Computed values

Q: What does r2SCAN+rVV10 give for P63/mmc Ru(0001) on P-3m1 SrZn2As2(0001) (remark: this method failed a lab check: work of separation)?
A: The work of separation is 2.42 J/m^2.

Q: What does r2SCAN give for PtGe2(100)/Ge(001) contact with Ga dopant atoms on interfacial Ge sites (1.55×10¹⁴ per cm²) (remark: the contact is strongly strained; an idealized interface; this method failed its lab check)?
A: The energy difference ΔE for Ge-site substitution in bulk-like Ge, measured from the main interface site is 0.59 eV, the energy at the substitutional site in the seventh Ge atomic layer relative to the main interface site is 0.64 eV, the E_rel (substitutional, Ge atomic layer 3, main interface site = 0) is 0.67 eV, the energy on the substitutional site in the first atomic layer of Ge relative to the main interface site is 0.52 eV, the E(Ge site, 1st atomic layer of PtGe2) − E(main interface site) is 0.00 eV and the relative energy (Ge site in the 2nd atomic layer of PtGe2 vs. main interface site) is 0.19 eV.

Q: What does r2SCAN+rVV10 give for the P6/mmm HfB2(10-11)/Pm-3m Ni3Ge(110) interface?
A: The work of separation is 4.80 J/m^2, the d_min (film–substrate) is 2.00 Å and the CPD is -0.08 eV.

Task: estimate the a dielectric-dependent hybrid+SOC result for the AgTaO3/Ca0.5Ba0.5TiO3 heterojunction on a (001) Ca0.5Ba0.5TiO3 substrate (remark: this method failed a lab check: barrier for electrons).
Answer: CBO (Ca0.5Ba0.5TiO3 relative to AgTaO3) -0.194 eV